First-principles data

Calculations on an O vacancy near the interface of amorphous HfO₂ on one-layer WSe₂ (d = 2.5 Å from interface 1 into a-HfO₂, local coordination 3 × Hf) with r²SCAN+rVV10 (remark: one site in one model; one charge is only metastable; the defect moves or rebonds away from this site; a lower structure may be missing; the same calculation in HSE06 missed its lab check) yield a transition level above valence band of monolayer WSe2 (+2/+1) of 1.99 eV and a transition level above valence band of monolayer WSe2 (+2/0) of 1.67 eV.